Calculated properties

| Compound | Space group | Case | Theory | Remark | Ionization energy [eV] |
|---|---|---|---|---|---|
| HfSSe | P3m1 | nanosheet, 5-layer | HSE06@PBE | doubtful: the k-mesh, or the interpolation on it, may be too coarse | 6.2 |
| (112̄0) ordered Ba₀.₅Ca₀.₅F₂ surface | R3̄m | 8.4 Å thick layer | PW91 | - | 6.1 |
| (010) ordered Ga₀.₅Al₀.₅As surface | Cm | 8.0 Å thick layer | MS2 | - | 5.4 |
| (112̄0) InGaAsSb surface | R3m | 8.5 Å thick layer | LDA | - | 4.9 |
| MoSeTe | R3m | nanosheet, 1 ML | r²SCAN | doubtful | 5.7 |
| bulk Janus 3R-MoSSe | - | nanosheet, 2-layer | GGA-PBE | doubtful | 4.4 |
| (110) ordered Ge₀.₅Si₀.₅O₂ surface | I4₁md | 8.6 Å thick layer | HSE06 | - | 9.8 |
| (112̄0) Mg₂Cd₂HgS₅ surface | R3m | 8.2 Å thick layer | GGA-PBEsol | - | 6.0 |
| (112̄0) InAlZnO₄ surface | R3m | 4.9 Å thick layer | r²SCAN | - | 5.9 |
| Mg3SSeTe | P3m1 | (11-20) surface, 8.6 Å film | PBE0@PBE | - | 6.6 |
| ordered Sn₀.₅Ge₀.₅S | - | nanosheet | GGA-PBEsol | - | 4.9 |
| BiSbTe₃ | - | nanosheet | LDA+SOC | - | 5.3 |